Calculated properties

Crystal, Case, Functional, Remark, Hf 4f7/2 binding energy shift relative to the substrate peak [eV]
"HfO₂(-111) (monoclinic, clean surface)", "surface Hf atom (bonded to 6 O, and to Si of the adsorbate; 1.3 Å below the adsorbate-free surface's top heavy atom) beside reacted Si2H6 (split into SiH3 (on O) and SiH3 (on Hf)), adsorbed at a surface density of 0.76 × 10¹⁴ per cm²", PBEsol ΔSCF on r2SCAN+rVV10 geometries, "its lab check passed, but had no case like this; other products may be lower; less sure for a transition metal in a compound", -0.21